Simulation summary

formula; symmetry; case; theory; atomic volume [A^3/atom]
HfPt4Se9Te; P3m1; +1.6% biaxial strain in the (0001) plane; rVV10; 23.4